Computed values

| Compound | Symmetry | System | Method | Remark | Result |
|---|---|---|---|---|---|
| one molybdenum atom on an unsupported 1T-PtS2 monolayer with two sulfur vacancies, one on each side, at the closest possible distance | - | - | RPBE on r2SCAN+rVV10 geometries | the same calculation in r2SCAN+rVV10 missed its lab check; the empty opening is metastable; at its deepest site the atom has taken the place of one Pt, which it pushed off; a lower state that displaces an atom of the sheet isn't counted | binding energy (at its deepest site, against the free atom, positive if bound) 4.10 eV; energy relative to an adatom on the pristine sheet (at its deepest site) -2.30 eV |
| cubic Cu (copper) | Fm-3m, #225 | Ni_Cu + C_i defect complex, 4.03 Å pair in a 108-site cell, 1 host atom common to both first shells, C–Cu coordination number 6 | PBEsol on rescaled r2SCAN geometries | not checked against measurements; may not be converged with the k-mesh | binding energy (positive if they attract) -0.007 eV |
| CuAl2 | I4/mcm | Mn-N pair (Mn on Cu's site and interstitial N), θ phase structure, 96-site supercell, 5.69 Å apart, sharing no host neighbours, N beside 4 Al | DFT-r2SCAN | not checked against measurements; the functionals find different magnetic states | binding energy (positive if they attract) -0.020 eV |
| Cd adatom on free-standing 1H-MoTe2 monolayer with a Mo monovacancy | - | - | HSE06+rVV10 on r2SCAN+rVV10 geometries | the same calculation in r2SCAN+rVV10 missed its lab check | binding energy (at its deepest site, against the free atom, positive if bound) 2.02 eV; energy relative to the free atom (at the transition state for passing through) -0.19 eV; energy relative to an adatom on the pristine sheet (at its deepest site) -1.74 eV; energy relative to an adatom on the pristine sheet (at the transition state for passing through) 0.09 eV |
| one C atom on free-standing graphene with a trivacancy | - | - | r2SCAN+rVV10 | barely checked against measurements | binding energy (at its deepest site, against the free atom, positive if bound) 10.92 eV; energy relative to an adatom on the pristine sheet (at its deepest site) -9.92 eV |
| cubic Mo (molybdenum) | Im-3m, #229 | Cu_Mo–P_Mo defect pair, 4.45 Å pair in a 108-site cell, parent sites 4.46 Å apart, 2 host atoms common to both first shells | RPBE on rescaled r2SCAN geometries | the same calculation in r2SCAN missed its lab check on indium's pairs in Cu and Ag; may not be converged with the k-mesh | binding energy (positive if they attract) 0.005 eV |
| single Sr atom on freestanding pristine monolayer SnS2 in the 1T phase | - | - | HSE06+rVV10 on r2SCAN+rVV10 geometries | the same calculation in r2SCAN+rVV10 missed its lab check; may not be converged; at its deepest site an atom of Sn is displaced; a lower state that displaces an atom of the sheet isn't counted | binding energy (at its deepest site, against the free atom, positive if bound) 3.75 eV |
| hexagonal Ru (ruthenium) | P6_3/mmc, #194 | defect pair of interstitial hydrogen and off-center fluorine substituting for ruthenium, 96-site supercell, pair separation 3.98 Å, 1 common host neighbor, F coordinated by 3 Ru and H by 6 Ru | PBEsol on rescaled r2SCAN geometries | not checked against measurements; may include binding to the vacancy beside F; the interaction reaches far, so further shells and periodic images may matter | binding energy (positive if they attract) -0.082 eV |